Computed values

- Cl diffusion along the Σ13 (431)[-111] symmetric tilt grain boundary in fcc Cu: r²SCAN (remark: this method missed its lab check) segregation energy from its most stable site in bulk Cu (negative if bound) -1.25 eV